First-principles data

With DD-PBE0, we obtain for O vacancy in amorphous Sn–Zn–O with a cation ratio Sn:Zn of 1:1 (site average) (remark: a learned potential made the glass; not checked against measurements; in r2SCAN it would probably ionise first at most sites; a larger cell would probably lower r2SCAN's barrier at most sites) a lowest single-hop barrier (charge 0, the vacancy moves) of 1.63 eV.

With r²SCAN, we obtain for an In atom (bonded to 6 O; 3.31 Å from the defect) at interstitial H (charge -1; as H on metal; nearest metals Zn at 1.7 Å, Zn at 1.9 Å, Zn at 2.5 Å, Zn at 2.8 Å and Zn at 3.1 Å) in a-InGaZnO (In:Ga:Zn = 2:1:3) (remark: such values missed their lab check, which had only other elements; a learned potential made the glass; usually not the lowest form at this charge; includes a lasting rearrangement of the glass) a quadrupole coupling C_Q of ¹¹⁵In of -117 MHz and a field-gradient asymmetry η of 0.87.

With HSE06-D3(BJ)//r2SCAN+rVV10 with a ωB97M-V cluster correction, we obtain for the reaction Ga-O-H* + SiH(NMe2)3 → Ga-O-SiH(NMe2)2* + HNMe2 (next cycle's ligand exchange; following O-H* + GaMe3 → O-GaMe2* + CH4 and then O-GaMe2* + H2O → O-GaMe(OH)* + CH4 and then O-GaMe(OH)* + H2O → O-Ga(OH)2* + CH4; the grafted Ga is bonded to one O and one OH of the surface) on hydroxylated α-cristobalite SiO2(101) (single silanols, 4.9 OH/nm²) (1.63 nm² supercell) (remark: r2SCAN+rVV10 missed its lab check on barriers; a barrierless path may exist; a higher saddle may lie on the way; a lower path may exist; the starting surface has a lower form) an activation barrier (from the adsorbed state) of 0.95 eV and a transition-state energy (relative to the separated reactants) of -0.37 eV.

With PBEsol on rescaled r2SCAN geometries, we obtain for the Al_Ru–P_Ru defect pair in Ru (P63/mmc, No. 194) (4.25 Å pair in a 96-site cell, parent sites 4.27 Å apart, 3 host atoms common to both first shells) (remark: the same calculation in r2SCAN missed its lab check on indium's pairs in Cu and Ag; the interaction reaches far, so further shells and periodic images may matter) a binding energy (positive if they attract) of -0.304 eV.